{"compound": "Rb3BiU3Se8", "space_group": "R-3m, #166", "method": "r2SCAN+rVV10", "mean Rb Bader volume [Å3]": 29.4, "mean Bi Bader volume [Å3]": 24.1, "mean U Bader volume [Å3]": 22.2, "mean Se Bader volume [Å3]": 38.4}